First-principles data

At the optB88-vdW level, La2Pt2GaAs (Imm2) shows a density of states within about 0.2 eV of the Fermi energy of 0.470 states/eV per atom.
According to rev-vdW-DF2, C4 Pb1 Si4 Sn1 (#160) (remark: doubtful) has a density of states within about 0.2 eV of the Fermi energy of 0.152 states/eV per atom.
According to WC, Cu1 Li1 N2 Pb1 (#115) (remark: doubtful) has a density of states within about 0.2 eV of the Fermi energy of 0.165 states/eV per atom.
At the GFN1-xTB (tight binding) level, a 2D form of Mo1 Nb1 S4 (+0.75% uniaxial strain in its plane, at right angles to a shortest lattice vector) shows a density of states within about 0.2 eV of the Fermi energy of 0.835 states/eV per atom, an elastic strain energy of 0.420 meV/atom and a uniaxial stress as force per unit width (positive for tension) of 0.494 N/m.
According to GGA-PBE, Co1 Ge1 Te2 (#12) has a density of states within about 0.2 eV of the Fermi energy of 0.663 states/eV per atom and a Fermi-surface average of v_F of 5.704 10⁵ m/s.
According to GGA-PBEsol, Te (tellurium) (#12) (remark: doubtful) has a density of states within about 0.2 eV of the Fermi energy of 0.354 states/eV per atom.
At the WC level, MgAg2In (Fm-3m) shows a density of states within about 0.2 eV of the Fermi energy of 0.205 states/eV per atom and a Fermi-surface average of v_F of 14.10 10⁵ m/s.
According to PBE+SOC, L12 AgAu3 (#221) (+1.5% biaxial strain in the (001) plane) has a density of states within about 0.2 eV of the Fermi energy of 0.272 states/eV per atom, a Fermi-surface average of v_F of 9.344 10⁵ m/s, an elastic strain energy of 2.666 meV/atom and an average of the two in-plane principal stresses (tension taken as positive) of 1.396 GPa.
At the PBEsol+SOC level, Ge2 Si1 Zr1 (#160) (remark: doubtful) shows a density of states within about 0.2 eV of the Fermi energy of 0.307 states/eV per atom.
At the GGA-PBEsol level, Co2NiCu2 (Imm2) (-0.5% biaxial strain in the (010) plane) shows a density of states within about 0.2 eV of the Fermi energy of 1.067 states/eV per atom, a spin polarization ratio near the Fermi energy of -69.10 %, a maximum spin magnetic moment on a single atom of 1.621 μ_B, an elastic strain energy of 0.429 meV/atom and an average of the two in-plane principal stresses (tension taken as positive) of -1.219 GPa.
According to GGA-PBEsol, TaNb4N5 (Cm) (-1.5% biaxial strain in the (001) plane) has a density of states within about 0.2 eV of the Fermi energy of 0.109 states/eV per atom, an elastic strain energy of 11.36 meV/atom and an average of the two in-plane principal stresses (tension taken as positive) of -11.45 GPa.
At the WC level, simple cubic arsenic shows a density of states within about 0.2 eV of the Fermi energy of 0.403 states/eV per atom and a Fermi-surface average of v_F of 16.61 10⁵ m/s.